Formula & Symmetry & Functional & Result \\
\hline
Y$_{3}$Au$_{4}$Si$_{2}$ & C2/m, No. 12 & r²SCAN & plasma frequency 3.29 eV; rms Fermi velocity 5.68 ×10⁵ m/s; resistivity times mean free path 29.1 ×10⁻¹⁶ Ω m²; lowest plasma frequency 2.63 eV; highest plasma frequency 3.59 eV; resistivity times mean free path along best axis 25.6 ×10⁻¹⁶ Ω m² \\
Sr$_{4}$YTi$_{3}$O$_{12}$ & Im$\bar{3}$m, No. 229 & r²SCAN & plasma frequency 1.47 eV; rms Fermi velocity 1.95 ×10⁵ m/s; resistivity times mean free path 45.6 ×10⁻¹⁶ Ω m²; spin polarisation of current -99 % \\
La$_{4}$SnTe$_{2}$S & Imma, No. 74 & r2SCAN+rVV10 & plasma frequency 2.87 eV; rms Fermi velocity 4.71 ×10⁵ m/s; resistivity times mean free path 29.6 ×10⁻¹⁶ Ω m²; lowest plasma frequency 2.71 eV; highest plasma frequency 2.96 eV; resistivity times mean free path along best axis 27.8 ×10⁻¹⁶ Ω m² \\
Mg$_{3}$Ir$_{2}$In & Cmmm, No. 65 & r²SCAN & plasma frequency 5.32 eV; rms Fermi velocity 7.95 ×10⁵ m/s; resistivity times mean free path 14.6 ×10⁻¹⁶ Ω m²; lowest plasma frequency 4.61 eV; highest plasma frequency 6.33 eV; resistivity times mean free path along best axis 10.1 ×10⁻¹⁶ Ω m² \\
ordered Ba$_{0.5}$Sr$_{0.5}$In$_{0.5}$Ga$_{0.5}$ & Amm2, No. 38 & r²SCAN & plasma frequency 2.83 eV; rms Fermi velocity 3.98 ×10⁵ m/s; resistivity times mean free path 26.5 ×10⁻¹⁶ Ω m²; lowest plasma frequency 1.05 eV; highest plasma frequency 4.23 eV; resistivity times mean free path along best axis 12.9 ×10⁻¹⁶ Ω m² \\
Y$_{2}$NS & R3m, No. 160 & r²SCAN & plasma frequency 2.61 eV; rms Fermi velocity 4.29 ×10⁵ m/s; resistivity times mean free path 31.6 ×10⁻¹⁶ Ω m²; lowest plasma frequency 1.83 eV; highest plasma frequency 2.92 eV; resistivity times mean free path along best axis 25.7 ×10⁻¹⁶ Ω m² \\
Ba$_{2}$TmReO$_{6}$ & Fm$\bar{3}$m, No. 225 & r²SCAN & plasma frequency 1.87 eV; rms Fermi velocity 2.21 ×10⁵ m/s; resistivity times mean free path 33.0 ×10⁻¹⁶ Ω m²; spin polarisation of current 100 % \\
La$_{2}$Rh$_{3}$PtIn$_{2}$ & P3m1, No. 156 & r²SCAN & plasma frequency 3.56 eV; rms Fermi velocity 4.45 ×10⁵ m/s; resistivity times mean free path 18.3 ×10⁻¹⁶ Ω m²; lowest plasma frequency 2.64 eV; highest plasma frequency 3.94 eV; resistivity times mean free path along best axis 15.5 ×10⁻¹⁶ Ω m² \\
Pt14CuIn & Amm2 & r²SCAN & plasma frequency 4.72 eV; rms Fermi velocity 3.19 ×10⁵ m/s; resistivity times mean free path 8.19 ×10⁻¹⁶ Ω m²; lowest plasma frequency 2.62 eV; highest plasma frequency 5.70 eV; resistivity times mean free path along best axis 5.86 ×10⁻¹⁶ Ω m² \\
Sc3RuAg2 & P4/mmm & r²SCAN & plasma frequency 4.74 eV; rms Fermi velocity 5.18 ×10⁵ m/s; resistivity times mean free path 12.2 ×10⁻¹⁶ Ω m²; lowest plasma frequency 4.53 eV; highest plasma frequency 5.12 eV; resistivity times mean free path along best axis 10.4 ×10⁻¹⁶ Ω m² \\
LaYCo$_{2}$ & Amm2, No. 38 & r²SCAN & plasma frequency 1.20 eV; rms Fermi velocity 2.24 ×10⁵ m/s; resistivity times mean free path 81.5 ×10⁻¹⁶ Ω m²; lowest plasma frequency 1.03 eV; highest plasma frequency 1.42 eV; resistivity times mean free path along best axis 63.2 ×10⁻¹⁶ Ω m² \\
Pd3Au4Bi & Immm & r²SCAN & plasma frequency 5.27 eV; rms Fermi velocity 6.36 ×10⁵ m/s; resistivity times mean free path 12.2 ×10⁻¹⁶ Ω m²; lowest plasma frequency 4.53 eV; highest plasma frequency 5.88 eV; resistivity times mean free path along best axis 10.4 ×10⁻¹⁶ Ω m² \\
Ca$_{3}$Mg$_{5}$ & Cmmm, No. 65 & r²SCAN & plasma frequency 4.80 eV; rms Fermi velocity 6.32 ×10⁵ m/s; resistivity times mean free path 14.4 ×10⁻¹⁶ Ω m²; lowest plasma frequency 4.50 eV; highest plasma frequency 5.11 eV; resistivity times mean free path along best axis 12.9 ×10⁻¹⁶ Ω m² \\
Ag3Zn2Ga & Cmcm & r²SCAN & plasma frequency 6.04 eV; rms Fermi velocity 9.37 ×10⁵ m/s; resistivity times mean free path 13.8 ×10⁻¹⁶ Ω m²; lowest plasma frequency 5.81 eV; highest plasma frequency 6.22 eV; resistivity times mean free path along best axis 12.7 ×10⁻¹⁶ Ω m² \\
Ca$_{2}$Pt$_{3}$AlSi$_{4}$ & P$\bar{4}$m2, No. 115 & r²SCAN & plasma frequency 5.17 eV; rms Fermi velocity 7.27 ×10⁵ m/s; resistivity times mean free path 13.8 ×10⁻¹⁶ Ω m²; lowest plasma frequency 3.92 eV; highest plasma frequency 5.69 eV; resistivity times mean free path along best axis 11.8 ×10⁻¹⁶ Ω m² \\
Sc$_{4}$SiSe$_{2}$ & Cmcm, No. 63 & r²SCAN & plasma frequency 2.32 eV; rms Fermi velocity 2.65 ×10⁵ m/s; resistivity times mean free path 25.4 ×10⁻¹⁶ Ω m²; lowest plasma frequency 1.85 eV; highest plasma frequency 2.61 eV; resistivity times mean free path along best axis 20.6 ×10⁻¹⁶ Ω m² \\